Simulation summary

compound; space group; functional; result; measured
orthorhombic SrSn2Se4; Pnma, No. 62; r2SCAN+rVV10; energy spacing of the two uppermost valence bands 0.00 eV; -
tetragonal LaRhAl4Ge2; P4/mmm, No. 123; r2SCAN; "principal component of the electric field gradient at the lanthanum site 4.69 ×10²¹ V/m²; electric field gradient asymmetry η at the lanthanum nucleus 0.00; La quadrupolar coupling magnitude 23.4 MHz; highest ν_NQR(La) 5.00 MHz; principal component of the electric field gradient at the rhodium site 2.47 ×10²¹ V/m²; electric field gradient asymmetry η at the rhodium nucleus 0.00"; -
cubic LiVRhGa; F-43m, No. 216; r2SCAN; "density-of-states mass of conduction electrons 1.4 m₀; effective density of states in the conduction band at 300 K 4.2e+19 cm⁻³; CB1–CB2 separation 0.50 eV; m_h* 0.34 m₀; effective hole mass for density of states calculations 1.1 m₀; effective density of states in the valence band at 300 K 2.8e+19 cm⁻³"; -
monoclinic Hf2Ti4N3S3; C2/c, No. 15; r2SCAN; density of states at the Fermi level 0.42 per eV per atom; -
orthorhombic Y4NiPd3; Pmm2, No. 25; r2SCAN; "interband ε_2 at 0.5 eV 24; interband ε_2 at 0.75 eV 32; interband ε_2 at 1 eV 24; interband ε_2 at 1.25 eV 24; interband ε_2 at 1.5 eV 20; interband ε_2 at 2 eV 16"; -
monoclinic stannic bromide; P21/c, No. 14; r2SCAN+rVV10; "E above hull 0.0 meV per atom; E_coh per atom 2.62 eV per atom; crystallographic density D_x 4.11 g cm⁻³; ΔE_f with SOC -0.741 eV per atom"; cohesive energy = 2.28 eV per atom (heats of formation), density = 3.7 g/cm³ (298 K), formation enthalpy = -377.4 kJ/mol (monoclinic)
LaAu; Pnma; r2SCAN; ρ × λ (worst axis) 29.1 ×10⁻¹⁶ Ω m²; -
orthorhombic Mg2AgSn2; Cmmm, No. 65; r2SCAN; "interband ε_2 at 0.5 eV 129; interband ε_2 at 0.75 eV 106; interband ε_2 at 1 eV 66; interband ε_2 at 1.25 eV 37; interband ε_2 at 1.5 eV 23; interband ε_2 at 2 eV 8.6"; -
pyrite-type palladium difluoride; -; r2SCAN shifted to the HSE06 gap; "photon energy hν at the 10 per micron onset of direct absorption 3.48 eV; α_dir(589 nm) 0.00 per μm; theoretical maximum power conversion efficiency of a 0.5 μm thick solar cell from direct absorption 2.3 %"; -
monoclinic Y4Co4In; C2/m, No. 12; r2SCAN; C46 2.7 GPa; -
rhombohedral Eu4NiRe2O12; R3m, No. 160; r2SCAN+U; "fractional change in magnetic moment per fractional change in volume 0.00; bulk modulus of elasticity 98.9 GPa"; -
rhombohedral Rb4KCuSb2; R-3m, No. 166; r2SCAN+rVV10; "ab-plane effective electron mass 0.23 m₀; electron effective mass along c 0.21 m₀"; -
orthorhombic TmPtGa; Pnma, No. 62; r2SCAN; "average QTAIM charge of Tm 1.69 e; average QTAIM charge of Pt -1.81 e; average QTAIM charge of Ga 0.12 e"; -
Na2Li2B2O5; Cmcm; r2SCAN; r²SCAN bandgap excluding SOC 5.12 eV; -
rhombohedral Ca2Rh3Al; R-3m, No. 166; r2SCAN; "real part of the dielectric function at 633 nm -5.9; imaginary part of the dielectric function at 633 nm 21"; -
Cs2CaPd3F12; R-3m; r2SCAN; "average Bader volume of Cs 40.5 Å^3; average Bader volume of Ca 12.0 Å^3; average Bader volume of Pd 13.0 Å^3; average Bader volume of F 15.7 Å^3"; -
hexagonal Zr6CoZn2; P-62m, No. 189; r2SCAN; "real part of the dielectric function at 633 nm -1.3; imaginary part of the dielectric function at 633 nm 25"; -
orthorhombic Mg3Rh3In2; Pmmm, No. 47; r2SCAN; "interband ε_2 at 0.5 eV 71; interband ε_2 at 0.75 eV 45; interband ε_2 at 1 eV 28; interband ε_2 at 1.25 eV 22; interband ε_2 at 1.5 eV 18; interband ε_2 at 2 eV 13"; -
Cs2CdMnBr6; R-3m; r2SCAN+U+rVV10; "principal component of the electric field gradient at the cadmium site -0.49 ×10²¹ V/m²; electric field gradient asymmetry η at the cadmium nucleus 0.07"; -
monoclinic SrPd(PO4)2; C2/c, No. 15; r2SCAN; V/N 12.7 Å^3/atom; -
monoclinic TlLa(CO3)2; C2/c, No. 15; r2SCAN; "density-of-states mass of conduction electrons 8.6 m₀; effective density of states in the conduction band at 300 K 6.3e+20 cm⁻³; CB1–CB2 separation 0.00 eV; m_h* 3.8 m₀; effective hole mass for density of states calculations 11 m₀; effective density of states in the valence band at 300 K 9e+20 cm⁻³"; -
orthorhombic LiHf2N3; Cmcm, No. 63; r2SCAN; "density-of-states mass of conduction electrons 0.40 m₀; effective density of states in the conduction band at 300 K 6.3e+18 cm⁻³; CB1–CB2 separation 1.51 eV; m_h* 0.39 m₀; effective hole mass for density of states calculations 1.0 m₀; effective density of states in the valence band at 300 K 2.5e+19 cm⁻³"; -
BaMg2RhIn; P4/mmm; r2SCAN; "Ba local moment 0.09 μB; Rh local moment 0.09 μB"; -
triclinic Sr16Cu8O16(BO3)(CO3)7; P1, No. 1; r2SCAN; E_form -2.24 eV per atom; -
orthorhombic MnSnSb2O8; Cmmm, No. 65; r2SCAN+U; "C11 463 GPa; C12 24.5 GPa; C13 148 GPa; C22 285 GPa; C23 119 GPa; C33 404 GPa"; -
Ba3MgZn; Cmcm; r2SCAN; "Ba–Zn nearest-neighbor distance 3.58 Å; Ba–Mg nearest-neighbor distance 3.61 Å"; -
orthorhombic La4PTe3; Cmmm, No. 65; r2SCAN+rVV10; "reflectance at 450 nm 23 %; reflectance at 550 nm 20 %; reflectance at 633 nm 13 %; reflectance at 650 nm 12 %"; -
trigonal PdAuSn2; P-3m1, No. 164; r2SCAN; "reflectance at 450 nm 67 %; reflectance at 550 nm 74 %; reflectance at 633 nm 73 %; reflectance at 650 nm 73 %"; -
monoclinic Pd8Al2Sn; C2/m, No. 12; r2SCAN; mean imaginary part of the interband dielectric function from 800 to 2500 nm 32; -
Cs2BeS2; P21/c; r2SCAN+SOC; "VB spin splitting 0.00 meV; linear-in-k valence-band spin-splitting parameter 0.00 eV Å; spin-splitting energy ΔE (CB) 0.00 meV; linear spin-splitting coefficient of the conduction band 0.00 eV Å"; -
V12AlSn2Sb; Pmmm; r2SCAN; ρ × λ (worst axis) 22.6 ×10⁻¹⁶ Ω m²; -
Na4Cr3VSe8; R-3m; r2SCAN; magnetic moment per atom 0.69 μB/atom; -